Calculated properties

Crystal	System	Method	Remark	Common logarithm of the gas pressure p (bar) at 25 °C	Common logarithm of the gas pressure p (bar) at 100 °C	Common logarithm of the gas pressure p (bar) at 400 °C
an extra Br atom in amorphous TiSi	mean over cells, most stable site half filled in equilibrium with ideal Br2 gas	r2SCAN	not checked against measurements; a site's energy may be too low, if the glass itself settled; a most stable site has a host atom moved to another place, and a lower one may have been missed; a learned potential made the glass	23.2	20.5	15.5